DFT results

[HSE06@PBE] θ-Al₂O₃, neutral interstitial oxygen (Oᵢ), supercell of 60 atoms: theoretical max. energy gap near EF = 6.082 eV, theoretical E_gap (HOMO-LUMO) = 6.082 eV [observed: undoped Al2O3 (θ, C2/m): band gap = 7.4 eV]
[HSE06@PBE] GeSi5N8 (space group Pm), C substituting for N (site 3 of 8), 1 in 16: theoretical max. energy gap near EF = 3.277 eV, theoretical E_gap (HOMO-LUMO) = 2.004 eV, highest spin magnetic moment among all atomic sites = 0.235 μB